Within HSE06, C on O's site next to a vacancy of O in bixbyite In2O3 [Ia-3] (charge +1, spin 1/2, about C1 symmetry, nucleus: In with 4 O at 2.06 to 2.30 Å and 1 C at 2.12 Å, 2.12 Å from the atom with the most spin) (remark: this charge is never the stable one) is found to have a C_Q(¹¹⁵In) of -338 MHz, a nuclear quadrupole coupling asymmetry η of 0.14, a Voronoi spin population of the atom of -0.005 electrons, a site-projected net spin of s character (PAW sphere) of -0.010 electrons, a site-projected net spin of p character (PAW sphere) of -0.004 electrons and an atomic d spin population ρ_d (PAW sphere) of 0.005 electrons.
Within HSE06, fluorine in an interstitial position in monoclinic indium gallium zinc oxide [P2/m] (Ga and Zn ordered in rows, charge 0, spin 1/2, about Cs symmetry, nucleus: In with 6 O at 2.16 to 2.25 Å, 5.15 Å from the atom with the most spin) is found to have a C_Q(¹¹⁵In) of 207 MHz, a nuclear quadrupole coupling asymmetry η of 0.49, a Voronoi spin population of the atom of -0.001 electrons and a site-projected net spin of p character (PAW sphere) of -0.001 electrons.